According to PET-OMAD-S (machine-learned potential), copper antimony disulphide (CuSbS2) (Amm2) has an energy of formation of -0.10 eV/atom. In the lab, CuSbS2 (Pnma) shows a formation enthalpy of -119 kJ/mol, or -0.308 eV/atom (298 K, EMF).